DFT results

Within r²SCAN, Pt replacing Ag in CsRb2Ag3Bi2 [R-3m] (substitution level 1/12) is found to have a net magnetic moment of the simulation cell (spin only) of 1 Bohr magnetons and a maximum local spin moment of 0.265 Bohr magnetons.

A neutral Zn vacancy in RbTlZn2Sb2 [P-3m1] (24-atom cell) was studied in B3LYP (remark: doubtful), where its net magnetic moment of the simulation cell (spin only) equals 0.498 Bohr magnetons and its maximum local spin moment equals 0.168 Bohr magnetons.

Within GGA-PBEsol, Fe replacing Pt in Hf6PtSn [Pm-3] (substitution level 1/4) (remark: doubtful) is found to have a net magnetic moment of the simulation cell (spin only) of 1.051 Bohr magnetons.

N replacing O (site 2 of 3) in LiTaO3 [P-1] (substitution level 1/18) was studied in DFT-LDA, where its net magnetic moment of the simulation cell (spin only) equals 1 Bohr magnetons and its maximum local spin moment equals 0.667 Bohr magnetons.

Se replacing Br in LiBr [P4_2/mnm] (substitution level 1/16) was studied in BEEF-vdW, where its net magnetic moment of the simulation cell (spin only) equals 0.998 Bohr magnetons and its maximum local spin moment equals 0.503 Bohr magnetons.

Pb replacing Al (6-fold site) in theta-Al2O3 (substitution level 1/12) was studied in DFT-LDA, where its net magnetic moment of the simulation cell (spin only) equals 0.986 Bohr magnetons and its maximum local spin moment equals 0.457 Bohr magnetons.

Within DFT-LDA, Na replacing Ca in CaO2 [C2/c] (substitution level 1/18) is found to have a net magnetic moment of the simulation cell (spin only) of 0.902 Bohr magnetons and a maximum local spin moment of 0.103 Bohr magnetons.

Within SCAN+rVV10, Re replacing Bi in paraguanajuatite (Bi2Se3) (substitution level 1/14) (remark: doubtful: the moment doesn't fit the electron count, so bands are partly filled on this k-mesh) is found to have a net magnetic moment of the simulation cell (spin only) of 2.213 Bohr magnetons and a maximum local spin moment of 1.657 Bohr magnetons.

Within GGA-PBEsol, the neutral N vacancy (site 1 of 6) in InAl5N6 [P3m1] (supercell of 48 atoms) (remark: doubtful) is found to have a net magnetic moment of the simulation cell (spin only) of 0.491 Bohr magnetons and a maximum local spin moment of 0.019 Bohr magnetons.

Within BEEF-vdW, B replacing Si in MgSiO3 post-perovskite (substitution level 1/12) is found to have a net magnetic moment of the simulation cell (spin only) of 1 Bohr magnetons and a maximum local spin moment of 0.423 Bohr magnetons.

Within r²SCAN, the neutral Ti vacancy in Ti2Cr2GaS8 [Imm2] (supercell of 26 atoms) is found to have a net magnetic moment of the simulation cell (spin only) of 9.983 Bohr magnetons and a maximum local spin moment of 2.802 Bohr magnetons.

Within r²SCAN, a neutral Zn-on-Fe antisite defect in Y4FeZn3 [P4/mmm] (supercell of 32 atoms) (remark: doubtful) is found to have a net magnetic moment of the simulation cell (spin only) of 3.955 Bohr magnetons.

Mn replacing Fe in Sc6FeTe2 [P-62m] (16.7% Mn doping) was studied in HSE, where its net magnetic moment of the simulation cell (spin only) equals 15.62 Bohr magnetons and its maximum local spin moment equals 3.555 Bohr magnetons.

Within r²SCAN, Cd substituting for In (site 2 of 2) in In2B5N7 [Cm] (16.7% Cd) (remark: doubtful) is found to have a net magnetic moment of the simulation cell (spin only) of 0.333 Bohr magnetons and a maximum local spin moment of 0.078 Bohr magnetons.

Te replacing I (site 2 of 3) in SnI2 [C2/m] (substitution level 1/18) was studied in r2SCAN+rVV10, where its net magnetic moment of the simulation cell (spin only) equals 0.957 Bohr magnetons and its maximum local spin moment equals 0.264 Bohr magnetons.

A neutral Li interstitial defect in NiHgF6 [R-3] (supercell of 32 atoms) was studied in r²SCAN, where its net magnetic moment of the simulation cell (spin only) equals 1 Bohr magnetons and its maximum local spin moment equals 0.351 Bohr magnetons.

A neutral Si self-interstitial in ordered Sn0.1Si0.9 [I-4] (supercell of 30 atoms) was studied in TPSS (remark: doubtful), where its net magnetic moment of the simulation cell (spin only) equals 0.004 Bohr magnetons.

Te substituting for I (site 2 of 8) in 8H-CdI2 [P3m1] (1 in 24) was studied in rVV10, where its net magnetic moment of the simulation cell (spin only) equals 1 Bohr magnetons and its maximum local spin moment equals 0.378 Bohr magnetons.

In replacing Zn (next to 4 S) in ordered Mg0.5Zn0.5S0.75Se0.25 [R3m] (substitution level 1/8) was studied in GGA-PBEsol (remark: doubtful: the moment doesn't fit the electron count, so bands are partly filled on this k-mesh), where its net magnetic moment of the simulation cell (spin only) equals 0.699 Bohr magnetons and its maximum local spin moment equals 0.134 Bohr magnetons.

A neutral Cu interstitial in Ba2TiSnO6 [Amm2] (30-atom cell) was studied in HLE16 (remark: doubtful), where its net magnetic moment of the simulation cell (spin only) equals 0.019 Bohr magnetons and its maximum local spin moment equals 0.025 Bohr magnetons.

The neutral Ti vacancy (site 1 of 2) in NaLaTi2O6 [R3] (supercell of 40 atoms) was studied in PBEsol+SOC, where its net magnetic moment of the simulation cell (spin only) equals 3.962 Bohr magnetons, its maximum local spin moment equals 0.623 Bohr magnetons and its magnitude of the largest atomic orbital magnetic moment equals 0.005 Bohr magnetons.

Within GGA-PBEsol, Pb replacing Ga (site 1 of 6) in InGa6P7 [R3m] (substitution level 1/18) (remark: doubtful: it relaxed to a cell whose proportions differ from the given one's by over 8%) is found to have a net magnetic moment of the simulation cell (spin only) of 0.248 Bohr magnetons and a maximum local spin moment of 0.028 Bohr magnetons.

The neutral Cl vacancy (site 1 of 3) in MoOCl3 [C2] (supercell of 30 atoms) was studied in r2SCAN+rVV10, where its net magnetic moment of the simulation cell (spin only) equals 7 Bohr magnetons.

Within MGGAC, a neutral V-on-Ag antisite in Ag3VSe4 [P-43m] (32-atom cell) is found to have a net magnetic moment of the simulation cell (spin only) of 3.988 Bohr magnetons and a maximum local spin moment of 1.916 Bohr magnetons.